Simulation summary

[DFT (PBEsol)] tetragonal In₇N₂P₅ [I4̄m2]: calculated band gap = 0.00 eV
[DFT (PBEsol)] tetragonal Rb₂TeCl₄Br₂ [I4/mmm]: calculated band gap = 2.06 eV
[DFT (LDA)] monoclinic Y₂CBrCl [Cm], Cm-ordered: calculated band gap = 0.80 eV
[GLLB-SC] CSe2 [Pnma], at 4 GPa: calculated band gap = 2.07 eV
[HISS] AgSb2Br12 [P-1], -1.2% biaxial strain in the (001) plane: calculated band gap = 0.00 eV
[hybrid DFT (HSE06)] AmO2 [Fm-3m], +1.5% biaxial strain in the (001) plane (remark: doubtful): calculated band gap = 0.60 eV
[hybrid DFT (HSE06)] tetragonal Ca₄Hf₃O₁₀ [I4/mmm], using the Sr₄Hf₃O₁₀ cell parameters: calculated band gap = 5.02 eV
[vdW-DF-C09] hexagonal ZnTe [P6₃/mmc], external pressure of 4 GPa: calculated band gap = 0.00 eV; vs experimental value: ZnTe (F-43m) at ambient pressure: band gap = 2.26 eV (298 K)
[hybrid DFT (HSE06)] Pt2NiAgCu8 [P2/m]: calculated band gap = 0.00 eV
[DFT (r2SCAN)] rhombohedral Hg₄ZnSeTe₄ [R3m], using the Cd₄ZnSeTe₄ cell parameters: calculated band gap = 0.00 eV
[DFT (LDA)] cubic Nb₆MnMg [Pm3̄], -2.4% [111] uniaxial strain: calculated band gap = 0.00 eV
[DFT (r2SCAN)] tetragonal Co₂ZrSi₂ [I4/mmm], +3% biaxial (100) strain at constant perpendicular cell length: calculated band gap = 0.00 eV
[mBEEF] hexagonal Ta₄ZnSnC₂ [P6̄m2], using the Ta₄ZnGaC₂ cell parameters: calculated band gap = 0.00 eV
[DFT (r2SCAN)] tetragonal Cu₄Ga [I4̄2m]: calculated band gap = 0.00 eV
[DFT (PBEsol)] Co3Cu3Bi2 [Amm2]: calculated band gap = 0.00 eV
[optB88-vdW] rhombohedral Pd₃SeS₅ [R3], (0001) plane strained biaxially by -1%: calculated band gap = 0.00 eV